Calculated properties

DFT-r2SCAN gives ZnWMoN4 [R3m, No. 160] a rigidity modulus of 147 GPa and a Young's modulus E of 380 GPa.
DD-r²SCANH with spin-orbit coupling predicts that BeAlAsTe [R3m, No. 160] has a computed VBM–CBM gap of 2.43 eV.
DFT-r2SCAN predicts that Nd2NiRh3Ge4 [P-4m2, No. 115] has a formation energy of -0.88 eV atom⁻¹.
DFT-r2SCAN gives Y5Ru2Bi (001) [I4/mcm, No. 140] a workfunction of 3.70 eV.
r²SCAN+U with the gap of HSE06, with independent particles gives CuTiO3 (copper titanate) [P-1, No. 2] an optical constant k of the film at 193 nm of 1.26 and a real part of the film's complex refractive index at 193 nm of 2.19.
r²SCAN+U predicts that PbCu6O8 [Fm-3m] has a crystal density of 5.99 g/cm^3. Measurements on it find a density of 6.1 g/cm³ (murdochite, calculated from unit cell, X-ray).
Boltzmann equation in the hybrid HSE06 predicts that BiMnTiO5 [Pbam, No. 55] (temperature: 300) has a mean relative phonon linewidth at 300 K (BTE, HSE06) of 4.88 % and a ratio of coherences' conductivity κC to total lattice thermal conductivity at 300 K (Boltzmann equation, HSE06) of 35.01 %.
DFT-r2SCAN predicts that Ru3IrHgSb9Te3 [R3, No. 146] has a bulk modulus of 101 GPa.